Computed values

An F atom (in F4S, which has no bond to the surface; bonded to S; F-S 1.75 Å; one of 2 alike) of reacted SF6 (split into F4S (with no bond to the surface) and 2 × F (on Si)) on silicon (100) surface in the 2×1 reconstruction with one fluorine atom bonded to each dimer atom (surface coverage 0.85 nm⁻²) was studied in r2SCAN+rVV10 (remark: other products may be lower), where its height along the surface normal, measured from the adsorbate-free slab's topmost heavy atom equals -0.3 Å.
An O atom (neighbours Zn at 1.94 Å (which has 4 O), Zn at 1.95 Å (4 O), Zn at 2.06 Å (4 O), In at 2.07 Å (5 O)) in amorphous indium zinc oxide with an atomic In:Zn ratio of 1:2 (quenched structure 6, no defects, broadening of 1 eV, energy axis shifted so the ZnO peak matches experiment) was studied in r2SCAN with half a core hole (remark: such values missed their lab check; a learned potential made the glass), where its X-ray absorption onset E_onset at the O K edge (0.25 Mb criterion) equals 531.90 eV, its O K-edge XAS centroid (528–548 eV) equals 538.94 eV, its 1st peak energy in O K-XANES (of 2 peaks) equals 537.6 eV and its absorption peak position E_peak at the O K edge (peak 2 of 2) equals 543.7 eV.
the reactant-side complex (gas-phase protolysis, Nb(CH3O)F4 + CH3OH → Nb(CH3O)2F3 + HF) (multiplicity: singlet) was studied in ωB97X-D3(BJ), where its entropy minus the summed entropies of the isolated reactants, all at 1 bar and 298 K equals -153.7 J/(mol K) and its Hirshfeld group charge Q of the atoms originating from the first reactant equals -0.21 e.
Within ωB97M-V//ωB97X-D3(BJ), the gas-phase dissociative electron attachment e⁻ + Sn(OH)(iPr-amd) → Sn(iPr-amd) + OH⁻ (iPr-amd: N,N'-diisopropylacetamidinato) (remark: not checked against measurements) is found to have an Eth (thermochemical, 0 K) of 2.23 eV.
Within ωB97M-V/SMD//B3LYP-D4, Si(OSiH3)F2–OSiH3 + H3O⁺(aq) (Si–O acid hydrolysis, SiO2 cluster model) (no added explicit water, 1 mol L⁻¹ etchant, associative reaction path) (remark: this method missed its lab check; with so few waters the separated reactants lie too high, so the etchant seems too reactive) is found to have an electronic energy of TS1 (Si–O bond formation and H transfer) relative to the separated reactants of 56.7 kJ/mol, an electronic energy ΔE of the addition intermediate referenced to the free reactants of 16.1 kJ/mol, an electronic energy of the second transition state (Si–O bond breaking with hydrogen transfer) with respect to the isolated reactants of 54.3 kJ/mol and an electronic energy of the post-reaction complex with respect to the separated reactants of 11.6 kJ/mol.
Within r2SCAN on r2SCAN+rVV10 geometries, reacted AlMe2(OiPr) (split into C4H10AlClO (with Cl from the slab, with no bond to the surface) and CH3 (on Ge)) on Cl-terminated Si0.5Ge0.5(100)-(2×1) (one Cl per dimer atom) (surface coverage 0.82 nm⁻²) (remark: one random arrangement of the alloy; other products may be lower) is found to have a ΔVL on adsorption with respect to the adsorbate-free substrate of -0.21 eV.
Within r2SCAN+rVV10, dangling bond on a germanium atom with two Ge and one O nearest neighbors, in the vicinity of the GeO2/Ge(001) interface (0.9 Å into the Ge from interface 1, total charge 0, reaction: Ge• + HF → Ge-F + H) (remark: one path at one site in one model; a route with other bond changes is lower; an end point may not be fully relaxed; more than one step, with one saddle converged; the path dips below its start; not checked against measurements) is found to have an energy barrier from the initial state to the transition state of 1.55 eV.
Within r²SCAN, near-interface N_O in an a-Al2O3/a-InGa3Zn2O8 stack (mixed Ga/In coordination (2 Ga, 1 In), 1.1 Å inside a-InGa3Zn2O8 from interface 1) (remark: one site in one model; includes a wider rearrangement of the stack; not converged with the cell's size; the same calculation in HSE06 missed its lab check) is found to have an effective correlation energy U for defect charge q = +2 of 0.40 eV, an effective correlation energy U for defect charge q = +1 of -0.19 eV and an effective correlation energy U for defect charge q = 0 of -0.58 eV.